Simulation summary

Calculations on a (10-10)-oriented surface of hexagonal hafnium diboride (HfB2) (space group No. 191) (AlB2 structure type, stepped 16.3 Å slab, surface cell 4.69 Å × 4.69 Å, γ = 96°, on one slab face, the B site 2.39 Å beneath the outermost atom) with DFT-r2SCAN (remark: r2SCAN probably overstates the clean faces' magnetism) yield a Bader charge of -0.75 e and a shortest B-B distance of 1.765 Å.

With DFT-r2SCAN, we obtain for a (10-10)-oriented surface of hexagonal molybdenum monophosphide (MoP) (space group No. 187) (WC prototype, 16.8 Å slab, cleavage at the 1.87 Å gap between planes, asymmetric P/Mo termination, surface cell 6.36 Å by 6.47 Å after reconstruction, P at a depth of 0.71 Å from the outermost atom of the Mo-terminated side) (remark: r2SCAN probably overstates the clean faces' magnetism) a Bader charge of -0.78 e and a shortest P-Mo distance of 2.385 Å.